Computed values

clean Ir(111) surface, surface Ir atom (bonded to 9 Ir, and to I of the adsorbate; level with the adsorbate-free surface's top heavy atom; one of 3 alike) beside intact adsorbed HfI4, at a coverage of 0.98/nm² by RPBE ΔSCF on r²SCAN+rVV10 geometries (remark: its lab check passed, but had no case like this; partly dissociated, with a bond stretched by over 18%; at best metastable, as a reacted form is lower) -> Ir 4f7/2 core-level binding energy relative to E_F (calibrated against one experimental peak) 60.41 eV, Ir 4f7/2 relative binding energy (substrate line set to zero) -0.40 eV